Calculated properties

| compound | space group | system | functional | remark | result |
|---|---|---|---|---|---|
| tetragonal CaGeN | No. 129 | neutral Ge on the Ca site, 24-atom simulation cell | DFT (PBEsol) | - | density of states N(E) averaged over approximately E$_{F}$ ± 0.4 eV 0.164 states/eV per atom |
| Bi2Te3-type indium(III) telluride | - | Nb substitutional on In, 1 in every 14 substituted | hybrid DFT (HSE06) | doubtful: it includes the strain energy of another functional's geometry | ΔE$_{sub}$ -0.33 eV |